SrZnBi2 (I4/mmm) by GGA-PBEsol -> bulk modulus B0 37 GPa
Ca2Cu2Sn3 (Cmcm) by r2SCAN meta-GGA -> mean atomic volume 23.1 Å³ per atom
Sc2Ti2O7 (Fd-3m) by r2SCAN meta-GGA -> formation energy from the elements -3.50 eV/atom
Cu2HgIn2S5 (Cm), neutral vacancy on the Cu sublattice (VCu) by r2SCAN meta-GGA -> total magnetic moment change ΔM upon vacancy formation 0.00 μB
ZnSiSb2(110) surface (I-42d) by r2SCAN meta-GGA -> surface energy σ 0.62 J m-2
Cu6Sn5 (C2/c), pH: 0 by r2SCAN meta-GGA -> H adsorption potential (r2SCAN) -0.05 V, electrosorption valency of H (r2SCAN) 1
K3Mn2O8 (P21/m) by HSE06 hybrid DFT -> mean atomic volume 16.3 Å³ per atom
CsZnScS3 (Cmcm) by r²SCAN+rVV10 -> magnetization M 0.00 μB/atom
Sn2Ge2O7 (C2) by a search for surface states (r²SCAN) -> calculated total in-gap energy width of surface states 0.17 eV, calculated extent of occupied surface states into the band gap 0.11 eV, calculated extension of empty surface states into the gap from the conduction band edge 0.06 eV
Sr2GeTe2S2 (P21/m) by r²SCAN+rVV10 -> elongation of the Wulff shape 1.07, degree of flatness of the equilibrium particle shape 1.223, surface area fraction of the dominant form on the equilibrium crystal shape 39 %, mean surface energy of the equilibrium morphology 0.41 J m-2, formation energy at a particle size of 5 nm -1.325 eV/atom, equilibrium crystal shape (ECS) sphericity Ψ 0.88
Tb2Te3 (Fddd) by G0W0@r²SCAN (remark: 4f levels left out) -> calculated G₀W₀ quasiparticle band gap 1.60 eV
Co16Si15As(110) surface (Fm-3m) by r2SCAN meta-GGA -> surface energy σ 0.98 J m-2
V2RhC (P63/mmc) by r2SCAN meta-GGA -> formation energy from the elements -0.55 eV/atom
CaMg8Pd4 (I4/mmm) by r2SCAN meta-GGA -> formation energy from the elements -0.48 eV/atom
TaRu4Ga3 (I4/mmm) by r2SCAN meta-GGA -> mass density 11.79 g/cm³, ΔE vs. competing phases -9 meV per atom, cohesive energy of the solid 5.72 eV/atom, N(EF) 0.46 per eV per atom
CrTa2S6 (P-31m) by r²SCAN+rVV10 -> formation energy from the elements -1.11 eV/atom
In2GeSe(110) surface (I-42d) by RPBE (remark: relaxed again to a volume 9% larger than its try's) -> C adsorption energy (RPBE) 3.84 eV
Pt2ZnIn2(0001) surface (P-3m1) by RPBE -> H adsorption energy (RPBE) -0.14 eV, adsorption energy of CO calculated with the RPBE functional -0.541 eV, RPBE-calculated ΔE_ads(H) − ΔE_ads(CO) 0.40 eV
kotoite (trimagnesium diborate) by DD-RSH-CAM -> calculated band gap 9.70 eV
Y2Mo3Si4 (P21/c), (011) surface by r2SCAN meta-GGA -> vacuum work function 3.44 eV
Rh3Te2 (Cmcm) by r²SCAN+rVV10 -> mass density 10.51 g/cm³, ΔE vs. competing phases 30 meV per atom, cohesive energy of the solid 4.79 eV/atom, N(EF) 0.61 per eV per atom
La5Ir19P12 (P-62m) by r2SCAN meta-GGA -> elongation of the Wulff shape 1, degree of flatness of the equilibrium particle shape 1.13, surface area fraction of the dominant form on the equilibrium crystal shape 48 %, mean surface energy of the equilibrium morphology 1.24 J m-2, formation energy at a particle size of 5 nm -0.695 eV/atom, equilibrium crystal shape (ECS) sphericity Ψ 0.95
Bi3GaO6(110) surface (Cmc21) by r²SCAN+rVV10 (remark: the crystal distorts in a learned potential) -> electron affinity at the semilocal level 2.75 eV, ionisation energy I at the semilocal level 5.65 eV
PtAs (P-3m1) by GGA-PBEsol -> bulk modulus B0 134 GPa
Ba3Y2O6 (I4/mmm) by r²SCAN+rVV10 -> modulus of rigidity (G) 38 GPa, E 101 GPa
platinum(II) sulfate (C2/c) by HSE06 hybrid DFT -> calculated smallest direct band-gap energy Eg,dir 3.76 eV, calculated band gap including spin-orbit coupling 3.67 eV, mass density 5.34 g/cm³, ΔE vs. competing phases 18 meV per atom
Ta4NbC4(001) surface (I4/m) by r2SCAN meta-GGA -> vacuum work function 3.66 eV
LaYTe3 (Fddd) by HSE06 hybrid DFT -> calculated smallest direct band-gap energy Eg,dir 1.44 eV, mass density 5.35 g/cm³, ΔE vs. competing phases 49 meV per atom
RhSbSe (P213) by r2SCAN meta-GGA -> electronic contribution to the dielectric constant from r2SCAN 19.67
Nb4B3C2 (Cmcm) by r2SCAN meta-GGA -> mass density 7.42 g/cm³, ΔE vs. competing phases -2 meV per atom, cohesive energy of the solid 7.38 eV/atom, N(EF) 0.18 per eV per atom
TaPd12Sn3(001) surface (P4/mmm) by RPBE -> surface energy σ 1.05 J m-2
Y8Rh5C12 (C2/m), (401) surface by r2SCAN meta-GGA -> surface energy σ 1.77 J m-2